Formula  Case  Functional  Remark  Infrared intensity (per cell, field normal to the surface) [km/mol]
SiO2(101) (α-cristobalite, 4.9 single silanols/nm²)  band of the B-O stretch of O bonded to B and Si (mixed with the symmetric B-O stretch of OH bonded to B; one mode per cell) at the reacting site before the step B-O-H* + Hf(NMe2)4 → B-O-Hf(NMe2)3* + HNMe2 (earlier: BCl3 binds at O-H and loses Cl as HCl, then H2O replaces the grafted group's Cl with OH, releasing HCl (twice)), 1.6 nm² per periodic cell  rev-vdW-DF2  not checked against measurements  220